{"formula": "YAG (Y3Al5O12)", "sg": "Ia-3d", "case": "Ni on Y's site", "xc": "r2SCAN", "remark": "this charge state isn't settled", "Q_Bader(Ni), q = +4 [e]": 1.56, "Q_Bader(Ni), q = +2 [e]": 1.43, "Q_Bader(Ni), q = +1 [e]": 1.42, "Q_Bader(Ni), q = 0 [e]": 1.50}